Crystal  Space group  System  Functional  Computed smallest direct gap [eV]
AlBN2  P3m1  (11-20) surface, 8.6 Å film  TPSS  2.925